Calculated properties

iron aluminum germanide FeAlGe<sub>2</sub> (No. 164) | DFT (r2SCAN) | volumetric mass density: 5.28 g/cm3 | formation energy with respect to competing phases: 39 meV atom⁻¹ | energy of cohesion: 4.09 eV atom⁻¹ | total DOS at the Fermi energy: 0.25 per eV per atom
gamma′-TaCo<sub>3</sub> | DFT (r2SCAN) | magnetic moment: 0.5 Bohr magnetons per atom
SrLaAlTiO6 (F-43m) | hybrid DFT (HSE06) | magnetic moment: 0.0 Bohr magnetons per atom
chromium manganese hydride Cr<sub>2</sub>Mn<sub>3</sub>H<sub>5</sub> (No. 12), (010) surface plane | DFT (r2SCAN) | work function Φ: 4.1 eV
Hf2Ti3C4 (C2/m), (31-2) surface | DFT (r2SCAN) | work function Φ: 3.6 eV
francium manganese chloride Fr<sub>4</sub>MnCl<sub>6</sub> (No. 167) | r2SCAN+U (remark: the magnetic order is undecided) | magnetic moment: 0.5 Bohr magnetons per atom
chalcopyrite CuAlS<sub>2</sub> (110) surface (No. 122) | DFT (r2SCAN) | ionisation energy: 5.7 eV
intermetallic AcCoNi<sub>4</sub> (20-21) surface (No. 187) | DFT (PBEsol) | surface energy γ: 1.8 J m-2